Simulation summary

transition-state theory on r2SCAN+rVV10 predicts that one Ne atom in amorphous-phase GeSe₂ (at the limiting aperture of a single model cell, centered 2.06 Å from the closest atom of the undeformed glass, with a nearest contact of 2.75 Å from diffusant Ne to network Se) (remark: not checked against measurements; a learned potential made the glass; the top is approximate, as no saddle converged; uncertain by an order of magnitude or more; a real film may be far more permeable) has a log10(P in mol/m/s/Pa) for the given cell, dilute-gas regime, 25 °C of -21.9, a log10(P in mol/m/s/Pa) for the given cell, dilute-gas regime, 200 °C of -18.9 and a log10(P in mol/m/s/Pa) for the given cell, dilute-gas regime, 400 °C of -17.3.